Relaxed structures from a DFT study of Ga on Hf's site near the interface of amorphous HfO2 on amorphous InGaZn4O7

They can include metastable forms and reference structures, such as a clean host or a free molecule. Learned potentials proposed many of the starting structures, and made any amorphous part.

A periodic cell (Ga12Hf39In11O157Zn44, net moment 1 μB), relaxed in r2SCAN:
263
Lattice="11 0 0 0 11 0 0 0 26.5684" pbc="T T T"
O 10.895 7.087 0.557
O 2.913 6.494 0.726
In 1.44 2.538 0.877
O 6.779 8.98 0.904
O 9.72 9.487 0.867
Zn 0.137 10.798 1.032
Zn 7.307 7.118 1.119
O 6.164 5.548 1.307
Zn 2.898 8.424 1.287
O 1.896 10.024 1.349
Zn 5.887 1.799 1.424
O 1.264 4.5 1.504
O 5.143 10.978 1.464
In 8.001 10.523 1.566
Zn 4.409 6.03 1.93
O 10.839 1.573 2.028
Zn 3.318 0.091 2.15
Zn 10.156 7.927 2.187
O 7.785 1.456 2.286
O 2.605 1.877 2.505
Zn 5.555 9.203 2.484
O 5.38 3.234 2.597
O 8.877 4.135 2.682
Zn 6.901 4.369 2.69
Ga 9.28 2.372 2.771
O 8.404 7.273 2.787
O 4.267 7.859 2.797
Zn 1.479 5.223 3.237
O 3.456 5.479 3.633
O 7.054 9.994 3.574
Zn 0.967 1.872 3.735
O 0.096 6.529 3.663
In 3.718 3.247 3.755
O 10.267 9.189 3.909
O 3.989 10.588 3.99
In 9.02 5.723 4.123
Zn 5.782 0.261 4.388
Zn 8.196 8.7 4.442
O 9.945 1.889 4.51
O 1.708 3.559 4.455
Ga 3.701 7.162 4.482
O 7.059 4.898 4.618
O 2.206 8.365 4.592
Zn 10.133 10.951 4.712
Ga 0.411 7.968 4.778
O 5.003 2.075 5.048
O 1.27 0.317 5.096
Ga 2.744 10.059 5.173
Zn 6.34 3.382 5.477
O 8.249 7.216 5.672
O 5.048 7.424 5.69
Zn 0.996 4.684 5.943
O 10.003 4.963 5.865
Zn 9.532 3.071 6.104
Zn 6.505 6.161 6.093
O 8.89 10.423 6.105
O 2.26 6.055 6.41
O 6.008 10.865 6.379
O 0.052 7.957 6.573
Ga 1.171 1.357 6.654
O 7.746 2.438 6.735
Zn 4.658 1.303 6.779
Zn 5.356 9.009 6.76
Ga 7.679 0.523 6.941
O 0.415 2.986 6.937
O 5.337 4.53 6.884
O 3.334 9.571 6.879
In 9.446 6.583 7.324
O 2.837 1.174 7.426
Zn 10.169 9.578 7.366
Zn 3.68 5.289 7.477
Zn 1.909 7.585 7.624
O 0.121 0.28 7.724
O 7.618 5.539 7.978
In 6.576 3.665 8.417
O 6.342 8.355 8.354
O 5.236 2.025 8.506
Ga 2.664 10.46 8.465
Zn 0.639 3.897 8.721
O 10.679 5.584 8.733
O 7.706 0.28 8.753
O 9.397 8.398 8.758
O 1.481 9.067 8.846
O 2.597 4.137 8.913
O 3.507 6.896 8.876
Zn 3.313 2.354 9.214
Ga 0.24 0.93 9.453
Zn 4.629 8.366 9.461
Zn 5.747 0.556 9.632
In 6.727 6.467 9.614
O 4.201 10.261 9.597
O 2.04 0.761 9.846
O 10.677 2.602 9.82
In 7.706 9.351 9.805
O 5.354 4.888 10.037
In 10.951 8.945 10.313
Zn 8.277 1.361 10.426
O 7.378 3.123 10.405
O 10.104 10.88 10.391
In 3.299 5.5 10.455
Ga 10.275 5.921 10.47
O 8.425 6.124 10.886
O 6.051 8 10.869
O 4.083 2.091 11.04
O 0.539 7.111 11.076
O 6.909 10.991 11.1
Zn 5.585 3.347 11.361
O 8.936 8.866 11.506
In 3.328 10.979 11.529
Zn 8.412 4.272 11.644
O 10.414 4.557 11.728
Zn 10.774 2.634 11.778
O 1.583 9.787 11.926
O 2.286 4.586 12.081
O 3.714 6.877 12.114
Zn 2.069 7.948 12.172
Zn 9.409 10.628 12.248
O 9.088 1.603 12.295
Zn 2.754 2.663 12.401
Zn 8.293 7.387 12.555
Ga 5.167 7.943 12.586
O 4.708 9.734 12.589
Zn 6.378 10.772 12.944
O 1.023 1.825 12.976
Zn 0.575 5.444 13.066
O 5.149 4.003 13.159
O 6.542 7.013 13.43
O 3.716 0.939 13.457
O 8.182 4.104 13.571
Zn 3.5 5.129 13.594
Zn 1.045 10.866 13.689
O 6.549 1.607 13.783
O 1.386 7.117 13.778
Ga 8.277 2.271 13.866
O 9.544 6.667 13.887
O 10.208 9.974 13.877
Zn 6.478 5.072 13.997
Zn 10.746 8.124 14.322
O 7.162 9.576 14.281
O 2.963 3.207 14.406
O 10.942 4.273 14.638
Zn 4.075 10.26 14.603
Hf 4.815 2.23 14.675
O 4.515 8.209 14.727
O 2.18 9.722 14.879
Hf 1.146 2.695 14.989
O 9.322 1.524 15.184
Hf 9.288 5.258 15.345
O 3.124 5.756 15.411
Hf 2.575 7.709 15.419
Hf 8.739 10.319 15.368
Hf 6.501 7.835 15.536
O 0.988 0.86 15.604
O 7.27 5.889 15.624
O 4.764 0.685 16.02
O 5.141 3.769 16.02
O 8.463 8.344 16.122
O 8.214 3.757 16.24
O 0.643 7.938 16.156
O 7.529 0.462 16.531
O 10.248 9.998 16.617
O 1.846 3.309 16.819
Hf 1.31 10.277 16.865
O 5.371 6.557 17.017
O 5.862 9.094 17.012
Hf 3.406 4.626 17.089
O 9.824 6.022 17.132
Hf 8.741 2.053 17.22
O 2.89 8.775 17.189
Hf 6.61 4.707 17.38
Hf 10.094 8.033 17.459
Hf 5.845 0.054 17.662
O 1.955 0.685 18.091
O 10.265 3.502 18.068
Hf 4.441 7.907 18.195
O 10.168 1.02 18.295
O 7.251 2.852 18.326
O 2.96 6.195 18.271
Hf 0.923 2.295 18.524
O 4.89 4.244 18.49
O 0.317 9.399 18.654
O 7.698 5.812 18.761
O 8.758 8.653 18.921
O 7.512 0.27 18.991
O 4.724 9.869 18.976
O 5.091 1.482 19.209
O 2.317 3.771 19.249
Hf 9.587 5.093 19.191
O 0.312 6.846 19.336
Hf 9.383 10.591 19.565
O 5.662 7.402 19.788
Hf 4.192 3.224 20.097
Hf 1.862 5.639 20.096
Hf 7.217 1.97 20.295
Hf 7.677 7.632 20.269
O 8.654 3.632 20.373
Hf 1.083 8.725 20.355
O 0.641 1.978 20.533
O 2.811 7.577 20.494
O 2.405 10.27 20.579
Hf 4.359 10.975 20.558
O 10.971 4.659 20.736
O 8.996 1.106 20.831
O 9.031 6.395 20.937
O 5.916 3.394 21.107
O 3.623 5.045 21.126
O 10.884 10.298 21.086
O 3.316 1.657 21.196
O 8.335 9.481 21.29
O 6.178 0.514 21.416
Hf 10.013 2.724 21.574
Hf 4.697 7.421 21.601
Hf 1.575 0.663 21.844
O 4.744 9.443 21.887
O 6.708 7.885 22.143
O 0.038 7.955 22.091
O 1.469 5.9 22.336
Hf 10.261 5.904 22.486
O 7.918 2.528 22.662
O 5.57 5.801 22.673
Hf 6.659 10.001 22.662
O 10.869 1.222 22.935
Hf 9.878 9.786 22.866
Hf 6.62 4.044 22.954
O 1.902 3.508 23.098
O 1.713 9.745 23.084
O 10.384 3.947 23.204
Hf 3.375 5.026 23.185
O 3.547 7.238 23.249
O 8.227 5.472 23.398
O 8.319 10.88 23.541
O 4.668 3.478 23.637
Hf 1.583 7.69 23.551
O 8.855 8.189 23.748
O 2.302 1.135 23.779
Hf 7.01 7.056 24.14
O 5.749 0.638 24.224
Hf 0.568 2.481 24.514
O 10.954 6.678 24.498
O 6.23 8.953 24.455
Hf 7.764 1.482 24.66
O 10.766 9.635 24.738
Hf 4.075 1.912 24.869
Zn 9.157 4.125 24.909
O 2.507 5.783 24.889
O 7.187 3.584 24.964
Hf 1.853 10.425 25.049
O 9.557 2.111 25.103
O 5.417 6.146 25.24
O 2.122 8.401 25.359
Ga 3.82 7.073 25.637
Hf 9.822 8.061 25.637
O 3.681 0.026 25.69
O 2.418 2.908 25.657
O 0.006 4.108 25.76
O 8.133 6.973 25.897
O 0.796 0.896 26.038
Hf 5.563 10.142 26.012
Zn 5.859 4.449 26.226
O 7.312 0.365 26.297
O 5.126 2.63 26.384
Hf 1.103 5.667 26.422
O 4.427 8.55 26.541

A periodic cell (Ga12Hf39In11O157Zn44, net moment 1 μB), relaxed in HSE06:
263
Lattice="11 0 0 0 11 0 0 0 26.5684" pbc="T T T"
O 2.999 6.452 0.529
O 10.987 7.151 0.584
In 1.425 2.592 0.834
O 6.59 8.922 0.831
O 9.639 9.498 0.935
Zn 0.048 10.845 0.985
Zn 7.284 7.094 1.095
Zn 2.744 8.336 1.118
O 1.866 10.027 1.146
O 6.143 5.53 1.325
Zn 5.858 1.826 1.419
O 5.149 10.995 1.428
O 1.299 4.545 1.455
In 7.877 10.474 1.558
Zn 4.359 6.001 1.865
Zn 3.279 0.093 2.029
O 10.816 1.606 2.004
Zn 10.138 7.913 2.205
O 7.753 1.415 2.283
O 2.574 1.873 2.446
Zn 5.428 9.238 2.474
O 5.349 3.22 2.63
O 8.842 4.107 2.699
Zn 6.864 4.364 2.708
O 4.131 7.872 2.655
Ga 9.24 2.343 2.757
O 8.382 7.247 2.777
Zn 1.44 5.212 3.215
O 6.99 9.938 3.533
O 3.423 5.493 3.595
Zn 0.937 1.861 3.701
In 3.673 3.228 3.732
O 0.064 6.506 3.688
O 10.25 9.16 3.936
O 3.949 10.549 3.902
In 8.982 5.695 4.127
Zn 5.725 0.251 4.375
O 1.68 3.552 4.414
Ga 3.683 7.2 4.373
Zn 8.162 8.651 4.402
O 9.916 1.862 4.489
O 7.027 4.87 4.626
O 2.176 8.354 4.618
Zn 10.106 10.932 4.719
Ga 0.384 7.937 4.807
O 1.269 0.326 5.085
O 4.928 2.076 5.057
Ga 2.73 10.062 5.144
Zn 6.283 3.369 5.507
O 5.034 7.469 5.566
O 8.207 7.185 5.669
Zn 0.944 4.638 5.931
O 9.953 4.935 5.86
Zn 6.441 6.163 6.043
Zn 9.498 3.037 6.09
O 8.87 10.432 6.116
O 5.997 10.866 6.341
O 2.175 5.979 6.495
O 10.993 7.919 6.587
Ga 1.153 1.335 6.66
O 7.711 2.423 6.737
Zn 5.33 8.998 6.748
Zn 4.622 1.271 6.787
O 3.367 9.662 6.844
Ga 7.648 0.516 6.945
O 0.38 2.954 6.933
O 5.329 4.564 6.909
In 9.402 6.545 7.322
O 2.805 1.19 7.45
Zn 10.123 9.558 7.37
Zn 3.637 5.252 7.52
O 0.126 0.244 7.73
Zn 1.792 7.463 7.718
O 7.628 5.502 8.031
O 6.304 8.327 8.344
In 6.555 3.661 8.435
O 5.23 2.019 8.5
Ga 2.65 10.438 8.463
Zn 0.63 3.89 8.722
O 10.685 5.598 8.731
O 7.673 0.247 8.751
O 9.358 8.384 8.765
O 1.467 9.037 8.837
O 3.476 6.864 8.912
O 2.588 4.116 8.967
Zn 3.299 2.326 9.23
Ga 0.248 0.908 9.454
Zn 4.611 8.337 9.468
Zn 5.727 0.535 9.626
In 6.732 6.448 9.631
O 4.185 10.236 9.6
O 10.702 2.579 9.823
In 7.676 9.334 9.813
O 2.039 0.722 9.853
O 5.359 4.879 10.057
In 10.92 8.936 10.293
Zn 8.255 1.34 10.444
O 7.369 3.108 10.41
O 10.11 10.866 10.393
In 3.318 5.481 10.493
Ga 10.272 5.919 10.47
O 8.429 6.11 10.896
O 6.065 7.989 10.857
O 4.08 2.065 11.051
O 0.51 7.13 11.076
O 6.898 10.98 11.099
Zn 5.579 3.326 11.382
O 8.925 8.866 11.497
In 3.336 10.963 11.545
Zn 8.43 4.253 11.639
O 10.432 4.55 11.713
Zn 10.779 2.619 11.783
O 1.602 9.797 11.949
O 2.311 4.592 12.116
O 3.72 6.908 12.088
Zn 2.057 7.947 12.174
O 9.091 1.592 12.304
Zn 9.425 10.61 12.256
Zn 2.767 2.657 12.423
Zn 8.318 7.38 12.56
Ga 5.176 7.945 12.58
O 4.725 9.73 12.594
O 1.034 1.828 12.99
Zn 6.379 10.785 12.957
Zn 0.56 5.447 13.085
O 5.158 4.007 13.182
O 6.553 7.031 13.431
O 3.75 0.934 13.47
O 8.195 4.096 13.568
Zn 3.493 5.098 13.654
Zn 1.057 10.858 13.711
O 6.56 1.617 13.798
O 1.407 7.117 13.791
Ga 8.289 2.269 13.878
O 9.573 6.656 13.889
O 10.216 9.97 13.892
Zn 6.506 5.084 13.985
O 7.187 9.597 14.299
O 2.973 3.189 14.422
Zn 10.762 8.119 14.355
O 10.945 4.264 14.649
Zn 4.088 10.263 14.626
Hf 4.828 2.234 14.698
O 4.534 8.212 14.747
O 2.198 9.726 14.91
Hf 1.15 2.687 15
O 9.33 1.532 15.2
Hf 9.298 5.258 15.361
Hf 2.595 7.715 15.435
Hf 8.764 10.324 15.396
O 3.122 5.758 15.464
Hf 6.529 7.852 15.538
O 0.997 0.858 15.622
O 7.288 5.897 15.618
O 4.791 0.693 16.038
O 5.13 3.775 16.054
O 8.497 8.344 16.119
O 8.218 3.765 16.249
O 0.668 7.941 16.175
O 7.556 0.471 16.555
O 10.274 9.99 16.638
O 1.851 3.308 16.818
Hf 1.331 10.274 16.886
O 5.419 6.577 17.028
O 5.902 9.107 17.026
Hf 3.405 4.628 17.144
O 9.839 6.026 17.141
Hf 8.756 2.067 17.244
O 2.921 8.767 17.205
Hf 6.622 4.723 17.384
Hf 10.124 8.035 17.485
Hf 5.873 0.075 17.683
O 1.975 0.685 18.105
O 10.278 3.505 18.071
Hf 4.504 7.933 18.197
O 10.187 1.027 18.299
O 7.275 2.88 18.346
O 3.006 6.227 18.332
Hf 0.937 2.292 18.523
O 4.916 4.268 18.507
O 0.351 9.395 18.675
O 7.713 5.837 18.771
O 8.769 8.667 18.919
O 7.537 0.303 19.01
O 4.748 9.887 18.982
O 5.116 1.486 19.218
O 2.357 3.795 19.206
Hf 9.6 5.094 19.198
O 0.33 6.854 19.334
Hf 9.399 10.603 19.593
O 5.646 7.412 19.838
Hf 4.218 3.217 20.089
Hf 1.875 5.674 20.087
Hf 7.247 1.995 20.323
Hf 7.685 7.627 20.253
O 8.687 3.644 20.388
Hf 1.101 8.767 20.403
O 0.669 1.984 20.525
Hf 4.397 10.969 20.586
O 10.99 4.666 20.726
O 2.782 7.559 20.657
O 2.44 10.289 20.681
O 9.027 1.14 20.838
O 9.038 6.394 20.934
O 5.927 3.42 21.107
O 10.913 10.333 21.086
O 3.374 1.663 21.209
O 3.584 4.965 21.198
O 8.401 9.499 21.281
O 6.21 0.528 21.427
Hf 10.06 2.751 21.57
Hf 4.72 7.385 21.697
Hf 1.614 0.74 21.894
O 4.818 9.436 21.878
O 6.778 7.921 22.131
O 0.035 7.967 22.095
O 1.437 5.929 22.321
Hf 10.246 5.926 22.485
Hf 6.76 9.984 22.602
O 7.885 2.545 22.664
O 5.742 5.881 22.685
O 1.729 3.186 22.908
Hf 10.006 9.842 22.92
O 10.854 1.17 22.958
Hf 6.557 4.074 22.969
Hf 2.94 4.62 23.113
O 1.536 9.726 23.137
O 10.326 3.972 23.197
O 3.655 7.394 23.417
O 8.29 5.513 23.457
Hf 1.634 7.679 23.521
O 8.366 10.895 23.529
O 4.628 3.483 23.618
O 8.929 8.238 23.783
O 2.359 0.979 23.85
Hf 7.092 7.092 24.124
O 5.756 0.706 24.268
O 6.293 9.014 24.425
Hf 0.541 2.482 24.494
O 0.015 6.736 24.532
Hf 7.793 1.515 24.596
O 2.467 5.721 24.76
Hf 4.059 1.921 24.862
Zn 9.141 4.165 24.889
O 10.757 9.73 24.89
O 7.168 3.585 24.952
O 9.55 2.148 25.114
Hf 1.842 10.431 25.128
O 5.562 6.196 25.286
Ga 3.88 6.961 25.367
O 2.194 8.394 25.38
O 2.394 2.975 25.571
O 3.715 0.039 25.743
O 0.005 4.138 25.738
Hf 9.855 8.095 25.671
O 8.189 7.01 25.929
Hf 5.624 10.265 25.909
O 0.806 0.968 26.063
Zn 5.874 4.451 26.217
O 7.345 0.365 26.272
O 5.071 2.661 26.399
Hf 1.115 5.691 26.352
O 4.381 8.57 26.356

A periodic cell (Ga12Hf39In11O157Zn44, charge -1), relaxed in HSE06:
263
Lattice="11 0 0 0 11 0 0 0 26.5684" pbc="T T T"
O 2.989 6.402 0.475
O 10.921 7.084 0.596
In 1.471 2.603 0.793
Zn 2.826 8.377 0.928
O 6.685 8.963 0.888
O 9.693 9.504 0.947
Zn 7.291 7.115 1.099
Zn 0.079 10.854 1.052
O 1.861 10.022 1.169
O 6.149 5.54 1.325
Zn 5.863 1.77 1.36
O 1.265 4.537 1.414
O 5.107 10.958 1.445
In 7.922 10.5 1.526
Zn 4.357 6.054 1.818
O 10.844 1.627 2.011
Zn 3.261 0.068 2.062
Zn 10.141 7.905 2.208
O 7.787 1.418 2.269
O 2.59 1.887 2.42
Zn 5.48 9.223 2.467
O 5.399 3.16 2.618
O 4.154 7.887 2.639
O 8.85 4.112 2.703
Zn 6.87 4.354 2.696
Ga 9.262 2.352 2.755
O 8.385 7.244 2.796
Zn 1.451 5.214 3.169
O 3.433 5.499 3.562
O 7 9.964 3.561
Zn 0.96 1.872 3.693
In 3.701 3.239 3.694
O 0.074 6.494 3.697
O 10.252 9.157 3.948
O 3.932 10.576 3.939
In 8.985 5.692 4.128
Ga 3.697 7.217 4.333
Zn 5.721 0.251 4.375
O 1.701 3.562 4.394
Zn 8.154 8.648 4.393
O 9.923 1.866 4.492
O 7.022 4.871 4.619
O 2.182 8.347 4.629
Zn 10.1 10.933 4.718
Ga 0.39 7.931 4.807
O 1.262 0.327 5.087
O 4.925 2.092 5.061
Ga 2.721 10.057 5.162
Zn 6.286 3.373 5.509
O 5.026 7.473 5.56
O 8.2 7.185 5.678
Zn 0.946 4.633 5.906
O 9.95 4.932 5.863
Zn 6.433 6.17 6.024
Zn 9.498 3.032 6.088
O 8.877 10.448 6.132
O 5.987 10.871 6.355
O 2.16 5.964 6.518
O 10.992 7.918 6.59
Ga 1.153 1.331 6.662
O 7.709 2.426 6.743
Zn 5.323 8.998 6.749
Zn 4.615 1.28 6.784
O 0.384 2.952 6.927
O 5.338 4.578 6.916
O 3.354 9.648 6.863
Ga 7.64 0.517 6.952
In 9.401 6.542 7.323
Zn 10.121 9.556 7.373
O 2.804 1.184 7.455
Zn 3.639 5.252 7.519
O 0.139 0.234 7.74
Zn 1.785 7.458 7.722
O 7.643 5.492 8.055
O 6.3 8.325 8.345
In 6.557 3.661 8.44
O 5.229 2.021 8.502
Ga 2.643 10.431 8.474
Zn 0.634 3.891 8.713
O 10.689 5.6 8.733
O 7.668 0.246 8.758
O 9.356 8.383 8.77
O 3.479 6.86 8.914
O 1.464 9.027 8.853
O 2.591 4.11 8.971
Zn 3.301 2.321 9.235
Ga 0.249 0.905 9.461
Zn 4.61 8.334 9.475
Zn 5.722 0.534 9.627
In 6.733 6.444 9.638
O 4.182 10.234 9.607
O 10.7 2.578 9.814
In 7.671 9.329 9.818
O 2.039 0.719 9.862
O 5.361 4.875 10.065
In 10.916 8.933 10.306
O 7.366 3.102 10.416
O 10.108 10.866 10.401
Zn 8.248 1.333 10.456
In 3.32 5.479 10.495
Ga 10.267 5.914 10.47
O 8.428 6.107 10.906
O 6.065 7.984 10.861
O 4.085 2.059 11.056
O 0.498 7.124 11.09
O 6.891 10.975 11.102
Zn 5.581 3.325 11.395
O 8.921 8.86 11.5
Zn 8.427 4.248 11.645
In 3.335 10.955 11.556
O 10.428 4.541 11.707
Zn 10.767 2.611 11.778
O 1.599 9.786 11.948
O 2.309 4.593 12.112
O 3.719 6.91 12.081
Zn 2.052 7.937 12.188
O 9.082 1.584 12.316
Zn 9.417 10.604 12.266
Zn 2.759 2.655 12.408
Zn 8.326 7.373 12.575
Ga 5.174 7.936 12.593
O 4.728 9.721 12.592
O 1.036 1.812 12.957
Zn 6.374 10.782 12.964
Zn 0.544 5.444 13.088
O 5.158 4.007 13.193
O 6.558 7.023 13.433
O 3.753 0.912 13.477
O 8.188 4.085 13.566
Zn 3.481 5.084 13.666
Zn 1.054 10.834 13.709
O 6.55 1.614 13.8
O 1.407 7.101 13.801
Ga 8.282 2.261 13.902
O 9.571 6.63 13.908
O 10.214 9.944 13.889
Zn 6.506 5.078 14.003
O 7.204 9.593 14.288
O 2.967 3.171 14.395
Zn 10.757 8.096 14.381
O 10.927 4.238 14.62
Zn 4.084 10.245 14.632
Hf 4.819 2.228 14.704
O 4.536 8.198 14.742
O 2.198 9.695 14.907
Hf 1.136 2.667 14.978
O 9.327 1.512 15.209
Hf 9.29 5.215 15.374
Hf 8.771 10.329 15.399
O 3.128 5.743 15.472
Hf 2.592 7.694 15.456
Hf 6.54 7.851 15.539
O 0.999 0.829 15.575
O 7.3 5.896 15.623
O 4.782 0.687 16.045
O 5.12 3.753 16.077
O 8.495 8.348 16.133
O 8.161 3.726 16.227
O 0.667 7.91 16.19
O 7.537 0.462 16.545
O 10.287 9.976 16.626
O 1.832 3.316 16.764
Hf 1.34 10.276 16.886
O 5.446 6.595 17.023
O 5.906 9.12 17.011
O 9.834 6.02 17.137
Hf 3.418 4.6 17.163
O 2.93 8.773 17.209
Hf 8.723 2.057 17.295
Hf 6.636 4.738 17.416
Hf 10.122 8.041 17.501
Hf 5.873 0.093 17.684
O 10.24 3.479 17.948
O 1.98 0.722 18.047
Hf 4.528 7.944 18.188
O 10.206 1.02 18.284
O 3.016 6.237 18.32
O 7.314 2.97 18.425
Hf 0.938 2.325 18.492
O 4.952 4.313 18.527
O 0.367 9.397 18.665
O 7.737 5.883 18.795
O 8.768 8.695 18.94
O 7.598 0.434 18.998
O 4.78 9.884 18.977
O 2.471 3.767 19.078
O 5.073 1.484 19.171
Hf 9.665 5.08 19.171
O 0.319 6.862 19.331
Hf 9.42 10.652 19.614
O 5.638 7.422 19.844
Hf 1.886 5.634 20.047
Hf 4.237 3.189 20.077
Hf 7.699 7.582 20.236
O 0.222 4.419 20.34
Hf 7.326 2.066 20.432
O 8.798 3.679 20.431
Hf 1.103 8.738 20.396
O 0.777 1.857 20.455
Hf 4.405 10.98 20.571
O 2.77 7.517 20.712
O 2.462 10.256 20.664
O 9.122 1.212 20.876
O 9.107 6.388 20.942
O 5.929 3.49 21.083
O 10.94 10.32 21.071
O 3.45 4.833 21.238
O 3.41 1.647 21.257
O 8.419 9.531 21.297
O 6.237 0.519 21.37
Hf 10.295 2.832 21.506
Hf 4.697 7.423 21.711
Hf 1.637 0.685 21.916
O 4.821 9.462 21.874
O 6.791 7.918 22.119
O 0.062 8.015 22.114
O 1.302 5.875 22.306
O 5.653 5.901 22.633
Hf 6.746 9.982 22.576
O 7.643 2.491 22.677
Hf 10.028 6.161 22.73
O 1.451 3.071 22.765
O 10.824 1.098 22.936
Hf 9.987 9.878 22.877
Hf 6.414 4.079 23.022
O 10.188 4.118 23.075
Hf 2.711 4.489 23.096
O 1.588 9.729 23.162
O 8.14 5.487 23.523
O 3.676 7.548 23.472
Hf 1.659 7.656 23.515
O 4.493 3.461 23.585
O 8.322 10.845 23.559
O 9.025 8.031 23.672
O 2.311 0.994 23.88
Hf 7.039 7.107 24.146
O 5.677 0.671 24.252
O 6.337 9.022 24.414
Hf 0.462 2.388 24.51
Hf 7.685 1.478 24.584
O 10.995 6.692 24.575
O 2.463 5.763 24.674
Zn 9.09 4.098 24.837
O 10.636 9.798 24.846
Hf 4.034 1.867 24.856
O 7.104 3.529 24.988
O 9.488 2.119 25.052
O 5.583 6.087 25.234
Hf 1.799 10.389 25.151
Ga 3.945 6.951 25.351
O 1.845 8.355 25.415
O 2.334 3.036 25.453
O 10.973 4.124 25.663
Hf 9.902 8.112 25.679
O 3.646 0.037 25.777
O 8.178 7.125 25.921
Hf 5.525 10.132 25.963
O 0.787 0.97 26.081
O 7.241 0.394 26.29
Zn 5.843 4.406 26.262
Hf 1.101 5.695 26.299
O 4.371 8.504 26.26
O 4.96 2.662 26.422
